Simulation summary

With r2SCAN+D3(BJ), we obtain for Sb_S (site 2 of 4) in TiSn2PtS8 (P-3m1) (substitution level 1/24) an a of 3.609 Å, a length of lattice vector c of 22.39 Å, an avg. dopant–NN distance (3 neighbors) of 2.587 Å and a ΔV/V (per-atom volumes) of 0.207 %.

With HSE06, we obtain for Sc2Se2Te (Immm) a mean atomic volume of 27.0 Å³/atom.

Calculations on V_Sn[0] in BaAgAuSnSe4 (C2) (supercell of 32 atoms) with r2SCAN yield a maximum site-projected spin moment of 0.269 μB.

With PBEsol+SOC, we obtain for the (11-20) surface of CoCu (R-3m) (5.0 Å film) a magnetic moment per atom of 0.87 μ_B/atom.

With r2SCAN, we obtain for HfPdIn2 (P4/mmm) a DOS near E_F (about ±0.4 eV) of 0.386 states/eV per atom.

Calculations on LiMgCl2Br (P2_1/m) with PBEsol yield a m_e* of 0.36 m_0.

Calculations on V_Ge[0] in Ba3Zn4Ge2 (C2/m) (supercell of 27 atoms) with PBEsol (remark: doubtful: the average over energy may be far from the value at the Fermi level itself, and can even change the other way) yield a DOS near E_F (about ±0.4 eV) of 0.670 states/eV per atom.

With HSE06, we obtain for the (100) Ga2Al3As3Sb2 surface (Imm2) (6.2 Å thick film) a CBM depth below vacuum of 4.75 eV.

Calculations on Pb_Al in Zr5AlC2 (P-6m2) (substitution level 1/4) with r2SCAN yield an a of 3.315 Å, a length of lattice vector c of 15.35 Å, an avg. dopant–NN distance (12 neighbors) of 3.212 Å and a ΔV/V (per-atom volumes) of 0.829 %.

Calculations on Sn_Ag in B11 TiAg (substitution level 1/16) with PBEsol yield a DOS near E_F (about ±0.4 eV) of 0.606 states/eV per atom.

With r2SCAN, we obtain for a (311)-oriented slab of NiSi2 (thickness ≈ 15 Å, Ge substituted for the outermost Si) a workfunction of 4.76 eV.

With r2SCAN, we obtain for zinc blende CdSe an a of 6.138 Å, a mass per unit volume of 5.497 g/cm3, an avg. NN distance r_NN of 2.658 Å and a minimum distance between any two atoms of 2.658 Å. Experiment gives it a = 6.05 Å (sphalerite, 298 K) and a density of 5.74 g/cm³ (zincblende, 300 K).

Calculations on a (10-11)-oriented slab of Mn3Sn2 (slab thickness of about 9 Å) with HSE06 (remark: not the ground state; doubtful: the result may owe much to the strain of another method's geometry) yield a magnetic moment per atom of 2.10 μ_B/atom.

Calculations on Mo_Hf in Hf2ZrTiN4 (R-3m) (substitution level 1/8) with PET-OMat-S (machine-learned potential) yield a substitution energy of 2.97 eV.

Calculations on the (010) wolframite-type MgMoO4 surface (17.1 Å thick film) with CHGNet 0.3.0 (machine-learned potential) yield a γ_surf of 0.34 J/m².

Calculations on a neutral N vacancy (site 3 of 3) in Ga6N3P2As (Pm) (24-atom cell) with HSE06 yield a DOS near E_F (about ±0.4 eV) of 0.100 states/eV per atom.